Calculated properties

PBEsol gives Ir3Ni7 (space group C2/m, No. 12) a lowest optical phonon at the zone centre (negative if imaginary) of 94.81 cm⁻¹.

PBEsol gives Cd4HgS4Se (space group Cm) a lowest optical phonon at the zone centre (negative if imaginary) of 27.26 cm⁻¹.

PBEsol gives W3Te4 (space group R-3, No. 148) a lowest optical phonon at the zone centre (negative if imaginary) of 60.41 cm⁻¹.

Stillinger-Weber (force field) predicts that CdZn4S3Se2 (space group I-4m2, No. 119) has a lowest optical phonon at the zone centre (negative if imaginary) of 59.58 cm⁻¹.

PBEsol predicts that MgHfBi (space group P4/nmm, No. 129) has a lowest optical phonon at the zone centre (negative if imaginary) of 65.54 cm⁻¹.

PET-MAD-S 1.6 (machine-learned potential) predicts that Pb3Sn2S2Se3 (space group R3m, No. 160) has a lowest optical phonon at the zone centre (negative if imaginary) of 21.52 cm⁻¹.

vdW-DF-cx predicts that LuBiO2 (space group R-3m, No. 166) has a lowest optical phonon at the zone centre (negative if imaginary) of 49.24 cm⁻¹.

PBEsol gives YZr4Ru5 (space group P4/mmm, No. 123) a lowest optical phonon at the zone centre (negative if imaginary) of 51.20 cm⁻¹.

PBEsol gives Sr2InSn (space group Fm-3m, No. 225) a lowest optical phonon at the zone centre (negative if imaginary) of 80.42 cm⁻¹.

MACE-MPA-0 (machine-learned potential) gives Co3Cu5 (space group R-3m, No. 166) a lowest optical phonon at the zone centre (negative if imaginary) of 45.09 cm⁻¹.

PBEsol predicts that MgPd3P (space group P2_1/m, No. 11) has a lowest optical phonon at the zone centre (negative if imaginary) of 64.97 cm⁻¹.

PET-OMAD-S (machine-learned potential) gives Ca5As4P4 (space group C2/m, No. 12) a lowest optical phonon at the zone centre (negative if imaginary) of 74.99 cm⁻¹.

MACE-MPA-0 (machine-learned potential) predicts that IrRhZnSn (space group F-43m, No. 216) has a lowest optical phonon at the zone centre (negative if imaginary) of 137.7 cm⁻¹.

PBEsol predicts that Sc3Zn4Al2 (space group C2/m) has a lowest optical phonon at the zone centre (negative if imaginary) of 63.16 cm⁻¹.

Stillinger-Weber (force field) predicts that Hg3S2Se (space group Cmc21) has a lowest optical phonon at the zone centre (negative if imaginary) of 51.17 cm⁻¹.

PET-MAD-S 1.6 (machine-learned potential) predicts that Ca3Ga4Si2 (space group C2/m) has a lowest optical phonon at the zone centre (negative if imaginary) of 58.05 cm⁻¹.